Calculated properties

## amorphous-phase InGaZnO₄, O atom (bonded to 2 Ga and 2 Zn at 1.88 to 2.26 Å), undefected host, quenched structure no. 5
LAK on r2SCAN geometries results
remark: such values missed their lab check; a learned potential made the glass
quadrupole coupling C_Q of ¹⁷O: -3.28 MHz

## amorphous In-Ga-Zn oxide (In:Ga:Zn = 1:3:2), O atom (neighbours Ga at 1.80 Å (which has 4 O), Zn at 1.99 Å (4 O), In at 2.06 Å (4 O); 2.81 Å from the defect) at interstitial H (charge -1; as H on metal; nearest metals In at 1.8 Å, Ga at 2.7 Å, Ga at 2.7 Å, Zn at 2.8 Å and Zn at 2.9 Å)
LAK on r2SCAN geometries results
remark: such values missed their lab check; a learned potential made the glass; usually not the lowest form at this charge
quadrupole coupling C_Q of ¹⁷O: 3.85 MHz
field-gradient asymmetry η: 0.61

## amorphous In-Ga-Zn oxide (In:Ga:Zn = 1:1:2), O atom (bonded to 1 In and 2 Zn; 2.73 Å from the defect) at interstitial H (charge -1; as H on metal; nearest metals Ga at 1.6 Å, Zn at 2.1 Å, Ga at 2.6 Å, Zn at 2.7 Å and Ga at 3.1 Å)
LAK on r2SCAN geometries results
remark: such values missed their lab check; a learned potential made the glass; usually not the lowest form at this charge
quadrupole coupling C_Q of ¹⁷O: 4.88 MHz

## amorphous 10:1:1 indium-gallium-zinc oxide, O atom (bonded to 1 In and 2 Ga at 1.90 to 2.08 Å), undefected host, quenched structure no. 3
r2SCAN with semicore states results
remark: such values missed their lab check; a learned potential made the glass
quadrupole coupling C_Q of ¹⁷O: 4.02 MHz

## amorphous 3:1:1 indium-gallium-zinc oxide, O atom (bonded to 2 In, 1 Ga and 1 Zn; 3.78 Å from the defect) at interstitial H (charge +1; as a hydroxyl; nearest metals Zn at 2.4 Å, In at 2.6 Å, Ga at 2.7 Å, In at 3.1 Å and In at 3.1 Å)
LAK on r2SCAN geometries results
remark: such values missed their lab check; a learned potential made the glass; the sign means little, as η is near 1
quadrupole coupling C_Q of ¹⁷O: 2.11 MHz

## amorphous-phase Ga₂O₃, O atom (bonded to 3 Ga at 1.82 to 1.92 Å) (the lower in coupling of 2 such), undefected host, quenched structure no. 2
r2SCAN with semicore states results
remark: such values missed their lab check; a learned potential made the glass
quadrupole coupling C_Q of ¹⁷O: 4.97 MHz

## amorphous 3:2:1 indium-gallium-zinc oxide, O atom (bonded to 1 In and 2 Ga at 1.88 to 2.11 Å), undefected host, quenched structure no. 2
r²SCAN results
remark: such values missed their lab check; a learned potential made the glass
quadrupole coupling C_Q of ¹⁷O: 4.41 MHz
field-gradient asymmetry η: 0.20

## amorphous In-Ga-Zn oxide (In:Ga:Zn = 3:1:2), O atom (bonded to 2 In and 2 Zn; 3.30 Å from the defect) at an O vacancy (charge +2; the missing O was bonded to 1 In, 1 Ga and 2 Zn; nearest metals Zn at 2.0 Å, Zn at 2.3 Å, In at 2.6 Å, Ga at 2.6 Å and In at 3.3 Å)
r²SCAN results
remark: such values missed their lab check; a learned potential made the glass; the sign means little, as η is near 1
quadrupole coupling C_Q of ¹⁷O: 1.23 MHz
field-gradient asymmetry η: 0.90

## amorphous indium gallium oxide with an atomic In:Ga ratio of 2:1, O atom (bonded to 4 In; 3.82 Å from the defect) at interstitial H (charge -1; as a hydroxyl; nearest metals In at 2.5 Å, Ga at 2.5 Å, In at 2.6 Å, In at 2.6 Å and In at 2.9 Å)
r²SCAN results
remark: such values missed their lab check; a learned potential made the glass; it may ionize in a larger cell; metals trap two of the electrons, and in HSE06 such forms are almost never as stable as charge +1; includes a lasting rearrangement of the glass
quadrupole coupling C_Q of ¹⁷O: 2.81 MHz
field-gradient asymmetry η: 0.34

## amorphous 4:1:1 indium-gallium-zinc oxide, O atom (bonded to 1 In, 2 Ga and 1 Zn at 1.90 to 2.33 Å), undefected host, quenched structure no. 2
LAK on r2SCAN geometries results
remark: such values missed their lab check; a learned potential made the glass
quadrupole coupling C_Q of ¹⁷O: 3.42 MHz

## amorphous 2:2:1 indium-gallium-zinc oxide, O atom (bonded to 2 In and 2 Ga at 1.88 to 2.43 Å), undefected host, quenched structure no. 3
r2SCAN with semicore states results
remark: such values missed their lab check; a learned potential made the glass
quadrupole coupling C_Q of ¹⁷O: 1.25 MHz

## amorphous-phase In₂O₃, O atom (neighbours In at 2.05 Å (which has 4 O), In at 2.14 Å (4 O), In at 2.24 Å (6 O), In at 2.51 Å (6 O); 1.92 Å from the defect) at an O vacancy holding one H (charge -1; as H on metal; the missing O was bonded to 3 In; nearest metals In at 1.8 Å, In at 1.9 Å, In at 2.2 Å, In at 3.5 Å and In at 3.5 Å)
LAK on r2SCAN geometries results
remark: such values missed their lab check; a learned potential made the glass; it may ionize in a larger cell; metals trap two of the electrons, and in HSE06 such forms are almost never as stable as charge +1
quadrupole coupling C_Q of ¹⁷O: 3.69 MHz
field-gradient asymmetry η: 0.33

## amorphous indium gallium oxide with an atomic In:Ga ratio of 3:1, O atom (bonded to 4 In; 3.49 Å from the defect) at interstitial H (charge +1; as a hydroxyl; nearest metals Ga at 2.4 Å, In at 2.5 Å, Ga at 2.5 Å, In at 2.5 Å and In at 2.6 Å)
HSE06 on r2SCAN geometries results
remark: such values missed their lab check; a learned potential made the glass; the structure isn't a minimum in HSE06
quadrupole coupling C_Q of ¹⁷O: 1.84 MHz

## amorphous indium gallium oxide with an atomic In:Ga ratio of 1:2, O atom (neighbours Ga at 1.82 Å (which has 4 O), In at 2.11 Å (6 O), In at 2.14 Å (6 O); 3.88 Å from the defect) at an O vacancy (charge 0; the missing O was bonded to 1 In and 2 Ga; nearest metals Ga at 1.6 Å, Ga at 1.8 Å, In at 2.2 Å, Ga at 3.2 Å and Ga at 3.5 Å)
LAK on r2SCAN geometries results
remark: such values missed their lab check; a learned potential made the glass
quadrupole coupling C_Q of ¹⁷O: 4.78 MHz
field-gradient asymmetry η: 0.79

## amorphous In-Ga-Zn oxide (In:Ga:Zn = 4:2:3), O atom (bonded to 3 In; 2.88 Å from the defect) at an O vacancy holding one H (charge +1; as H on metal; the missing O was bonded to 3 In; nearest metals In at 2.0 Å, In at 2.2 Å, In at 2.2 Å, Ga at 3.0 Å and Zn at 3.1 Å)
LAK on r2SCAN geometries results
remark: such values missed their lab check; a learned potential made the glass
quadrupole coupling C_Q of ¹⁷O: 5.05 MHz

## amorphous In-Ga-Zn oxide (In:Ga:Zn = 1:4:1), O atom (bonded to 3 Ga; 3.70 Å from the defect) at an O vacancy (charge +2; the missing O was bonded to 3 Ga; nearest metals Ga at 2.0 Å, Ga at 2.1 Å, Ga at 2.2 Å, Ga at 2.9 Å and Ga at 3.5 Å)
LAK on r2SCAN geometries results
remark: such values missed their lab check; a learned potential made the glass; includes a lasting rearrangement of the glass
quadrupole coupling C_Q of ¹⁷O: 3.15 MHz

## amorphous indium zinc oxide with an atomic In:Zn ratio of 1:5, O atom (bonded to 1 In and 3 Zn; 3.49 Å from the defect) at an O vacancy holding one H (charge +1; as H on metal; the missing O was bonded to 1 In and 4 Zn; nearest metals Zn at 1.8 Å, Zn at 2.2 Å, In at 2.2 Å, Zn at 2.6 Å and Zn at 2.7 Å)
r²SCAN results
remark: such values missed their lab check; a learned potential made the glass
quadrupole coupling C_Q of ¹⁷O: -3.96 MHz
field-gradient asymmetry η: 0.74

## amorphous indium zinc oxide with an atomic In:Zn ratio of 1:3, O atom (bonded to 1 In and 3 Zn; 2.66 Å from the defect) at interstitial H (charge +1; as a hydroxyl; nearest metals Zn at 2.3 Å, Zn at 2.4 Å, Zn at 2.5 Å, Zn at 2.6 Å and Zn at 2.7 Å)
r²SCAN results
remark: such values missed their lab check; a learned potential made the glass
quadrupole coupling C_Q of ¹⁷O: -1.38 MHz
field-gradient asymmetry η: 0.31

## amorphous In-Zn oxide (In:Zn = 2:1), O atom (bonded to 1 In and 3 Zn at 1.91 to 2.13 Å), defect-free, quenched sample 2
r2SCAN with semicore states results
remark: such values missed their lab check; a learned potential made the glass
quadrupole coupling C_Q of ¹⁷O: 1.26 MHz

## amorphous 2:1:2 indium-gallium-zinc oxide, O atom (bonded to 1 In, 1 Ga and 1 Zn; 3.71 Å from the defect) at an O vacancy (charge 0; the missing O was bonded to 3 In; nearest metals In at 1.8 Å, In at 1.9 Å, In at 2.5 Å, In at 3.2 Å and Zn at 3.5 Å)
r²SCAN results
remark: such values missed their lab check; a learned potential made the glass
quadrupole coupling C_Q of ¹⁷O: 3.86 MHz
field-gradient asymmetry η: 0.71

## amorphous In-Ga-Zn oxide (In:Ga:Zn = 2:3:1), O atom (bonded to 3 In; 3.58 Å from the defect) at interstitial H (charge -1; as a hydroxyl; nearest metals Ga at 2.4 Å, In at 2.6 Å, Ga at 2.6 Å, In at 3.0 Å and Zn at 3.1 Å)
HSE06 on r2SCAN geometries results
remark: such values missed their lab check; a learned potential made the glass; metals trap two of the electrons, and in HSE06 such forms are almost never as stable as charge +1
quadrupole coupling C_Q of ¹⁷O: 3.63 MHz

## amorphous In-Ga-Zn oxide (In:Ga:Zn = 1:1:4), O atom (bonded to 3 Zn at 1.88 to 1.99 Å), defect-free, quenched sample 4
HSE06 on r2SCAN geometries results
remark: such values missed their lab check; a learned potential made the glass
quadrupole coupling C_Q of ¹⁷O: 4.26 MHz

## amorphous In-Zn oxide (In:Zn = 5:1), O atom (bonded to 3 In and 1 Zn; 3.91 Å from the defect) at interstitial H (charge -1; as H on metal; nearest metals In at 1.9 Å, In at 2.0 Å, In at 2.2 Å, In at 3.2 Å and Zn at 3.3 Å)
LAK on r2SCAN geometries results
remark: such values missed their lab check; a learned potential made the glass; usually not the lowest form at this charge
quadrupole coupling C_Q of ¹⁷O: 5.03 MHz

## amorphous indium zinc oxide with an atomic In:Zn ratio of 1:1, O atom (bonded to 2 In and 2 Zn; 2.93 Å from the defect) at interstitial H (charge +1; as a hydroxyl; nearest metals Zn at 2.2 Å, Zn at 2.4 Å, Zn at 2.5 Å, In at 2.6 Å and In at 2.7 Å)
LAK on r2SCAN geometries results
remark: such values missed their lab check; a learned potential made the glass; includes a lasting rearrangement of the glass
quadrupole coupling C_Q of ¹⁷O: 2.78 MHz

## amorphous 2:1:3 indium-gallium-zinc oxide, O atom (bonded to 3 In and 1 Zn; to 2 In and 2 Zn without the defect; 2.79 Å from the defect) at an O vacancy holding one H (charge -1; as H on metal; the missing O was bonded to 1 In, 2 Ga and 1 Zn; nearest metals Ga at 1.3 Å, In at 1.7 Å, Zn at 2.7 Å, Ga at 3.1 Å and Zn at 3.3 Å)
HSE06 on r2SCAN geometries results
remark: such values missed their lab check; a learned potential made the glass; metals trap two of the electrons, and in HSE06 such forms are almost never as stable as charge +1
quadrupole coupling C_Q of ¹⁷O: 2.74 MHz

## amorphous Ga-Zn oxide (Ga:Zn = 2:1), O atom (bonded to 2 Ga and 1 Zn; 3.10 Å from the defect) at interstitial H (charge +1; as a hydroxyl; nearest metals Ga at 2.4 Å, Zn at 2.5 Å, Ga at 2.7 Å, Ga at 2.8 Å and Zn at 2.8 Å)
LAK on r2SCAN geometries results
remark: such values missed their lab check; a learned potential made the glass
quadrupole coupling C_Q of ¹⁷O: 5.03 MHz

## amorphous 1:2:1 indium-gallium-zinc oxide, O atom (bonded to 1 In and 2 Ga at 1.89 to 2.13 Å), undefected host, quenched structure no. 4
r²SCAN results
remark: such values missed their lab check; a learned potential made the glass
quadrupole coupling C_Q of ¹⁷O: 5.76 MHz
field-gradient asymmetry η: 0.33

## amorphous Ga-Zn oxide (Ga:Zn = 5:1), O atom (bonded to 2 Ga and 1 Zn at 1.84 to 2.10 Å), defect-free, quenched sample 2
r²SCAN results
remark: such values missed their lab check; a learned potential made the glass
quadrupole coupling C_Q of ¹⁷O: 5.14 MHz
field-gradient asymmetry η: 0.46